First-principles data

DFT-PBE predicts that PtCoNi2Si8 (Cm) has a formation energy of -0.41 eV per atom.
rev-vdW-DF2 gives TeMoO$_{6}$ (No. 38) a formation energy of -1.34 eV per atom.
DFT (LDA) predicts that Co$_{2}$Cu intermetallic (No. 140) (remark: doubtful: it includes the strain energy of another functional's geometry) has a formation energy of 0.45 eV per atom.
PBE+U gives CoAgGe$_{2}$O$_{6}$ (No. 15) a formation energy of -1.57 eV per atom.
SCAN predicts that Nb4VN5 (R-3m) (remark: doubtful: it includes the strain energy of another functional's geometry) has a formation energy of -1.11 eV per atom.
PET-MAD-S 1.6 (machine-learned potential) predicts that Zr$_{3}$TaSi$_{3}$Ge (No. 6) (remark: doubtful: the cells may differ in a second way, such as a distortion that only some of them made, so their differences needn't come from the stated change) has a formation energy of -0.80 eV per atom.
AM05 predicts that Rb$_{6}$OBr$_{4}$ (No. 167) (remark: doubtful: it includes the strain energy of another functional's geometry) has a formation energy of -1.76 eV per atom.
DFT-PBEsol gives AgZn intermetallic (No. 123) (Cmmm symmetry prior to relaxation) a formation energy of -0.06 eV per atom. As measured, AgZn (phase not stated) has a formation enthalpy of -14.2 kJ/mol (298 K).
SevenNet-0 (machine-learned potential) gives MgZnTe$_{2}$ (magnesium zinc telluride) (No. 156) a formation energy of -0.69 eV per atom.
PET-MAD-S 1.6 (machine-learned potential) predicts that CuAu-ordered AlGaN$_{2}$ (No. 115) has a formation energy of -1.16 eV per atom.
DFT-PBE predicts that VSiC$_{2}$ (No. 156) has a formation energy of 0.01 eV per atom.
DFT-PBEsol gives BaPbNb$_{2}$O$_{6}$ (barium lead niobium oxide) (No. 123) a formation energy of -2.51 eV per atom.
DFT-PBE predicts that Sn$_{3}$ZrS$_{3}$Se$_{5}$ (No. 6) (remark: doubtful: it includes the strain energy of another functional's geometry) has a formation energy of -0.59 eV per atom.
DFT-PBEsol predicts that GeHfO3 (Pm-3m) has a formation energy of -2.21 eV per atom.
SevenNet-l3i5 (machine-learned potential) gives Pb$_{3}$Hf$_{2}$NbO$_{9}$ (lead hafnium niobium oxide) (No. 123) a formation energy of -2.34 eV per atom.
PET-OMat-S (machine-learned potential) gives 10H-SiC (No. 156) a formation energy of -0.26 eV per atom. Experimentally, SiC (3C, F-43m) has a formation enthalpy of -62.7 kJ/mol, or -0.325 eV/atom (298 K).